MgGa2SiN4 (I-42m)
functional: DFT-r2SCAN
bulk modulus K: 194 GPa

BaAg6Al4 (P-6m2)
functional: DFT-r2SCAN
imaginary part of the dielectric constant due to interband transitions at 3 eV: 7.3
imaginary part of the dielectric constant due to interband transitions at 5 eV: 4.8

NaLiSn2Br6 (R3)
functional: DFT-HSE06
theoretical minimum direct band gap: 3.47 eV
theoretical band-gap energy (incl. SOC): 3.19 eV
theoretical smallest direct gap including spin–orbit coupling (SOC): 3.21 eV

KNi(SeO4)2 (P-1, no. 2)
functional: r2SCAN+U shifted to the HSE06 gap
theoretical absorption edge offset above Eg: 0.05 eV
E_onset (direct absorption, α = 10/μm): 2.71 eV
α at 589 nm (direct transitions only): 0.00 per μm
ideal solar cell efficiency for a 0.5 μm thick absorber with direct absorption only: 15.7 %